Simulation summary

crystal & symmetry & functional & remark & result \\
\hline
ZrTh3N4I4 & I4mm & SevenNet-l3i5+D3(BJ) (machine-learned potential) & - & isotropic shear modulus μ (Hill approximation) 19.24 GPa; Hill-averaged Young's modulus 48.82 GPa; maximum zone-centre vibrational frequency of the computational cell 675.7 1/cm; VRH Poisson's ratio 0.269 \\
Ir4Pt2AlCo5 & I4/mmm & r2SCAN & doubtful & isotropic shear modulus μ (Hill approximation) 105.7 GPa; Hill-averaged Young's modulus 276.3 GPa; maximum zone-centre vibrational frequency of the computational cell 315.2 1/cm; excess enthalpy over a mechanical mixture of P4/mmm Ir2PtAl3 and P4/mmm Ir2PtCo3 18.56 meV per atom; VRH Poisson's ratio 0.307; polycrystalline longitudinal sound velocity 4.950 km/s \\
SnIn2CdAs2P2 & Fmm2 & PBEsol & - & isotropic shear modulus μ (Hill approximation) 27.76 GPa; Hill-averaged Young's modulus 72.15 GPa; maximum zone-centre vibrational frequency of the computational cell 314.1 1/cm; excess enthalpy over a mechanical mixture of I-42m CdIn2SnAs4 and I-42m CdIn2SnP4 5.330 meV per atom; VRH Poisson's ratio 0.299; polycrystalline longitudinal sound velocity 4.302 km/s \\
In2Au3CuIr2Sc8 & Pm & SevenNet-l3i5 (machine-learned potential) & - & isotropic shear modulus μ (Hill approximation) 18.63 GPa; Hill-averaged Young's modulus 52.26 GPa; maximum zone-centre vibrational frequency of the computational cell 234.3 1/cm; excess enthalpy over a mechanical mixture of R-3m Sc4IrCu2In and R-3m Sc4IrAu2In -7.555 meV per atom; VRH Poisson's ratio 0.403; polycrystalline longitudinal sound velocity 3.652 km/s \\
Cu2MgGeTe4 & I-42m & PBEsol & - & isotropic shear modulus μ (Hill approximation) 19.51 GPa; Hill-averaged Young's modulus 51.98 GPa; single-crystal elastic constant C11 68.74 GPa; single-crystal elastic constant C12 44.82 GPa \\
Ag7Au4Sb & C2/m & PET-OMAD-S (machine-learned potential) & - & isotropic shear modulus μ (Hill approximation) 29.30 GPa; Hill-averaged Young's modulus 81.17 GPa; VRH Poisson's ratio 0.385; polycrystalline longitudinal sound velocity 3.441 km/s; isotropic aggregate VS 1.487 km/s; elastic Debye temperature θD 193.1 K \\
Cr4Mo2V3 & P-3m1 & MACE-MPA-0 (machine-learned potential) & - & isotropic shear modulus μ (Hill approximation) 72.94 GPa; Hill-averaged Young's modulus 200.5 GPa; single-crystal elastic constant C11 354.1 GPa; single-crystal elastic constant C12 205.6 GPa; single-crystal elastic constant C13 233.0 GPa; single-crystal elastic constant C33 336.5 GPa \\
AlPt2Hf2Sb & I-42d & PET-OMat-S (machine-learned potential) & - & isotropic shear modulus μ (Hill approximation) 63.65 GPa; Hill-averaged Young's modulus 166.8 GPa; single-crystal elastic constant C11 221.5 GPa; single-crystal elastic constant C12 113.6 GPa; single-crystal elastic constant C13 109.1 GPa; single-crystal elastic constant C33 213.9 GPa \\